* SrMgCu₂Zn₂ [P-3m1], in the SrMgAu₂Zn₂ lattice: GGA-PBEsol density of states within about 0.2 eV of the Fermi level 0.435 states/eV per atom
* Zr₄AuZn₃ [P4/mmm]: GGA-PBEsol density of states within about 0.2 eV of the Fermi level 0.635 states/eV per atom, shear modulus (Hill average) 35.49 GPa, Young's modulus (Hill average) 97.20 GPa, elastic constant C11 145.2 GPa, elastic constant C12 104.8 GPa, elastic constant C13 118.5 GPa